SCAN+rVV10 run on PuAl3 (space group R-3m) (remark: not the ground state) finished: DOS near EF (about ±0.4 eV) = 1.658 states/eV per atom, spin polarisation in the vicinity of the Fermi level = 75.69 %, maximum local spin moment = 5.343 μ_B